Computed values

formula, symmetry, case, theory, remark, result
PtPdNi2, P4mm, -, EAM (force field), -, elastic constant C44 88.96 GPa; Poisson's ratio (Hill average) 0.362; longitudinal speed of sound in a polycrystal 4.427 km/s; transverse speed of sound in a polycrystal 2.057 km/s; elastic Debye temperature 295.0 K
Rb4PtPdF12, R-3m, -1.6% biaxial strain in the (0001) plane, PET-OMat-S (machine-learned potential), -, volume 18.6 Å³ per atom
Ba2TaSnO6, P4/mmm, "+4.5% biaxial strain in the (001) plane, other dimensions held", PBEsol, -, mean distance to the nearest neighbour 2.228 Å
ordered W0.5Mo0.5O3, Cmm2, +0.5% uniaxial strain along [010], SevenNet-l3i5 (machine-learned potential), -, volume 14.6 Å³ per atom
PbSi4C3Ge2, R3m, at 6 GPa, LDA, -, density of states within about 0.2 eV of the Fermi level 0.168 states/eV per atom
SrCuSb, F-43m, -, PBE+D3, without LO-TO splitting, highest zone-center phonon 157 cm⁻¹
W2Mo2S7Se, Cm, "+2.4% biaxial strain in the (100) plane, other dimensions held", PBE+D3(BJ), -, "hole mass (harmonic mean over directions) 0.637 m_e; energy relative to the unstrained cell 17.34 meV/atom; mean in-plane stress, positive in tension 6.244 GPa"
NbMo3, C2/m, Immm order, SevenNet-0 (machine-learned potential), -, volume 16.5 Å³ per atom
Ge6SSe2Te3, C2, -0.5% biaxial strain in the (001) plane, HSE06@PBE, "doubtful: the step to a band edge, which was taken from another method's bands, may not hold here", calculated smallest direct gap 0.604 eV
MgZn5O6, R3, "+2% biaxial strain in the (0001) plane, other dimensions held", PBEsol, -, mean distance to the nearest neighbour 2.000 Å; shortest distance from O to its first shell of neighbours 1.998 Å; longest distance from O to its first shell of neighbours 2.018 Å
InAlNSb, Cm, -2% biaxial strain in the (010) plane, PBEsol, -, "mean in-plane stress, positive in tension -1.848 GPa"
C15 HfZn2, Fd-3m, -, PET-MAD-S 1.6 (machine-learned potential), without LO-TO splitting, highest zone-center phonon 279 cm⁻¹
2H-aluminium phosphide, -, -, LAK, -, volume 20.8 Å³ per atom
TiIn, P4/mmm, on the lattice of TiAl, PET-OMat-S (machine-learned potential), -, lowest optical phonon at the zone centre (negative if imaginary) 213.5 cm⁻¹
Zr2Ni, I4/mcm, +2.4% biaxial strain in the (001) plane, LDA, -, "density of states within about 0.2 eV of the Fermi level 1.058 states/eV per atom; energy relative to the unstrained cell 12.51 meV/atom; mean in-plane stress, positive in tension 4.667 GPa"
CoAuAl3, P3m1, "+2% uniaxial strain along [0001], other dimensions held", LDA, -, mean distance to the nearest neighbour 2.472 Å; shortest distance from Au to its first shell of neighbours 2.565 Å; longest distance from Au to its first shell of neighbours 2.874 Å